| Compound | Space group | Case | Method | Remark | Result |
|---|---|---|---|---|---|
| wolframite-type scandium orthotantalate | P2/c | Ag_{Sc}, 25% Ag | TPSS | - | total magnetization of the cell 2 Bohr magnetons; maximum spin magnetic moment on a single atom 0.751 Bohr magnetons |
| L12 Pt3Cr | Pm-3m | Cu_{Cr}, 1 in 8 | r²SCAN+rVV10 | doubtful | total magnetization of the cell 20.29 Bohr magnetons |
| tetragonal Au2Pd9Mn | P4/mmm | Zn_{Au}, 1 in 4 | DFT-HSE06 | doubtful | total magnetization of the cell 13.74 Bohr magnetons |
| MgLa2MnO6 | R-3 | Ca substituting for Mg, 1 in 4 | DFT-r2SCAN | - | total magnetization of the cell 12 Bohr magnetons; maximum spin magnetic moment on a single atom 2.594 Bohr magnetons |
| CaTi2O4-type magnesium aluminium oxide | - | Na_{Al}, 8.33% Na | DFT-PBEsol | - | total magnetization of the cell 1.972 Bohr magnetons; maximum spin magnetic moment on a single atom 0.274 Bohr magnetons |
| monoclinic TiHfGe2O8 | Cm | Vac_{Ge}^{0} (site 1 of 2), 36-atom cell | OFR2 | - | total magnetization of the cell 4 Bohr magnetons; maximum spin magnetic moment on a single atom 1.192 Bohr magnetons |
| trigonal ZrTl2F6 | P-3m1 | Cd_{Tl}, 1 in 6 | DFT-PBEsol | - | total magnetization of the cell 1 Bohr magnetons; maximum spin magnetic moment on a single atom 0.266 Bohr magnetons |
| K2Ca2PAs | P4mm | neutral H interstitial, 24-atom cell | DFT-r2SCAN | - | total magnetization of the cell 1 Bohr magnetons; maximum spin magnetic moment on a single atom 0.236 Bohr magnetons |